DFT results

PBEsol gives Zn3Cu2Sc2 (C2/m, #12) a Debye temperature (elastic) of 353.7 K.
PBEsol gives Pd12PtCuTa2 (I4/mmm, #139) a Debye temperature (elastic) of 335.4 K.
PBEsol gives Al3BiO6 (C2, #5) a Debye temperature (elastic) of 373.3 K.
PET-MAD-S 1.6 (machine-learned potential) gives Nb4Ti5 (Fmmm, #69) (remark: doubtful: it relaxed to a cell whose proportions differ from the given one's by over 8%) a Debye temperature (elastic) of 216.3 K.
PBEsol predicts that BeRb4P2 (R-3m, #166) has a Debye temperature (elastic) of 169.9 K.
PBEsol gives BaPdZn2 (R3m) a Debye temperature (elastic) of 195.3 K.
PBEsol predicts that ZnAuNi2 (Pmmn, #59) has a Debye temperature (elastic) of 284.4 K.
PBEsol gives Au4Ba3 (Immm, #71) a Debye temperature (elastic) of 137.5 K.
MACE-MPA-0 (machine-learned potential) gives Eu2GeAs2 (Cmc21, #36) a Debye temperature (elastic) of 211.6 K.
SevenNet-0 (machine-learned potential) gives Cu3Ta2O8 (P-1) (remark: not the ground state) a Debye temperature (elastic) of 325.1 K.
PBEsol predicts that Mo3W2Nb3 (P-1, #2) (remark: doubtful: it relaxed to a cell whose proportions differ from the given one's by over 8%) has a Debye temperature (elastic) of 401.6 K.
PBEsol predicts that V2HfP (Cmcm, #63) has a Debye temperature (elastic) of 486.3 K.
PET-OMat-S (machine-learned potential) predicts that Cu2HPS4 (P1) has a Debye temperature (elastic) of 354.7 K.
r2SCAN gives PbSn2P2Se6 (P-3, #147) a Debye temperature (elastic) of 160.5 K.
PBEsol gives ordered Ta0.25Nb0.75O2 (Immm, #71) a Debye temperature (elastic) of 556.7 K.
PET-OMat-S (machine-learned potential) predicts that MnTi3O8 (Cm, #8) has a Debye temperature (elastic) of 599.5 K.